crystal, symmetry, case, method, remark, result
SnZrCl6, R-3, -, evGW0@r²SCAN, -, calculated E_gap 4.23 eV
LaAuGa6, P4/mmm, +2% biaxial strain in the (100) plane, PET-OMat-S (machine-learned potential), -, frequency of the lowest Γ-point optical mode (negative values denote imaginary frequencies) 46.95 cm⁻¹
MgZn2S2Se, I-4m2, +2.25% shear strain between [110] and [001], PET-MAD-S 1.6 (machine-learned potential), -, "mean κ_lat (T = 300 K) 13.21 W m⁻¹ K⁻¹; lattice contribution to the thermal conductivity normal to the c axis at 300 K 14.45 W m⁻¹ K⁻¹; isotopically pure lattice thermal conductivity κ_pure at 300 K, averaged over x, y and z 13.73 W m⁻¹ K⁻¹"
PtTe5, No. 10, -, HSEsol, -, elastic Debye temperature θ_D 199.6 K
KZrF5, No. 71, -, r2SCAN meta-GGA, -, E_form -3.77 eV/atom
SrAg3Ga, No. 107, -, r2SCAN meta-GGA, without LO-TO splitting, highest-frequency Γ mode without LO–TO splitting 184 cm⁻¹
MgTaCo2, No. 123, +0.8% biaxial strain in the (001) plane, r2SCAN meta-GGA, -, strain component in the direction normal to (001) -0.488 %
Cd3ZnSeTe3, No. 160, -0.75% biaxial strain in the (10-10) plane, HSE06 hybrid DFT, without LO-TO splitting, highest-frequency Γ mode without LO–TO splitting 214 cm⁻¹
Y2CuO2, I4/mmm, -, r²SCAN+D3(BJ), -, volume 17.4 Å^3/atom
Ta2RuNiSn2, I-42d, -, DFT (PBEsol), -, E_form -0.26 eV/atom
Ta2NbRu6Pt3, No. 12, at 6 GPa, SevenNet-0 (machine-learned potential), -, volume 14.9 Å^3/atom
In4GaAl3As8, No. 115, -, PET-OMat-S (machine-learned potential), -, E_form -0.32 eV/atom